Formula & Symmetry & Method & Result \\
\hline
Ir$_2$WSi$_2$ & P-3m1, no. 164 & r2SCAN+rVV10 & mean atomic volume 14.8 Å^3/atom \\
ScAuCs$_2$H$_6$ & Cm, no. 8 & HSE06 & shear sound speed (polycrystalline) 1.050 km s⁻¹; elastic Debye temperature θ$_D$ 123.9 K \\